| Compound | Functional | Remark | log10 k_uni (s⁻¹) in the high-pressure limit at 200 °C | log10 k_uni (s⁻¹) in the high-pressure limit at 300 °C | log10 k_uni (s⁻¹) in the high-pressure limit at 400 °C |
|---|---|---|---|---|---|
| the gas-phase reaction Li(NEt2) → LiH + EtN=CHMe | transition-state theory on PBE0-D3(BJ) | not checked against measurements; the saddle lies below the separated products | 1.4 | 4.4 | 6.4 |
| the gas-phase reaction SnH3(OH) → SnH2 + H2O | transition-state theory on PBE0-D3(BJ) | not checked against measurements | -8.4 | -4.6 | -1.9 |
| gas-phase reaction SiCl3(NHtBu) → SiCl3(NH2) + Me2C=CH2 | transition-state theory on r2SCAN-D4//PBE0-D3(BJ) | not checked against measurements | -12.9 | -8.2 | -4.9 |
| gas-phase reaction Ta(tBu)F4 → TaHF4 + Me2C=CH2 | transition-state theory on ωB97M-V//PBE0-D3(BJ) | not checked against measurements | -2.4 | 0.2 | 2.0 |
| gas-phase reaction SiH3(OCH2CF3) → SiH2 + CF3CH2OH | transition-state theory on ωB97M(2)//PBE0-D3(BJ) | not checked against measurements | -22.8 | -16.4 | -11.9 |
| the gas-phase reaction ZnCl(NMe2) → ZnHCl + MeN=CH2 | transition-state theory on PBE0-D3(BJ) | not checked against measurements | -6.6 | -3.0 | -0.5 |
| gas-phase reaction Zn(NEtMe)2 → ZnH(NEtMe) + MeN=CHMe | transition-state theory on ωB97M-V//PBE0-D3(BJ) | not checked against measurements | -5.9 | -2.5 | -0.1 |
| gas-phase reaction SiF3(OEt) → SiHF3 + MeCHO | transition-state theory on PBE0-D3(BJ) | not checked against measurements | -19.9 | -14.1 | -9.9 |
| gas-phase reaction Ti(NMe2)3(NEt2) → TiH(NMe2)3 + EtN=CHMe | transition-state theory on CCSD(T)//PBE0-D3(BJ) | not checked against measurements | -7.3 | -3.8 | -1.3 |
| gas-phase reaction ZrCl3(NiPr2) → ZrCl3(NHiPr) + propene | transition-state theory on ωB97M-V//PBE0-D3(BJ) | not checked against measurements | -16.6 | -11.2 | -7.4 |
| gas-phase reaction Sn(OtBu)4 → Sn(OH)(OtBu)3 + Me2C=CH2 | transition-state theory on PBE0-D3(BJ) | not checked against measurements | -10.7 | -6.3 | -3.2 |
| gas-phase reaction Zr(NMe2)3(OMe) → ZrH(NMe2)3 + HCHO | transition-state theory on ωB97M(2)//PBE0-D3(BJ) | not checked against measurements; the saddle lies below the separated products | -13.7 | -9.0 | -5.6 |